Calculated properties

Within r²SCAN molecular dynamics, the recoil ejection of SiCl from the surface of Si(100)-(2×1):H surface (one H per dimer atom) after substitution of Cl for H at 1.7 sites/nm² (10.16 eV center-of-mass recoil of SiCl along the outward normal, with its Si atom 1.95 Å below the highest atom and 3 Si-Si bonds to the substrate, cell area 1.18 nm², T = 0 K, one trajectory) is found to have a kinetic energy of the SiCl centre-of-mass motion normal to the surface after 115.71 fs of 0.77 eV and a kinetic energy of the SiCl centre-of-mass motion normal to the surface after 150.91 fs of 0.50 eV.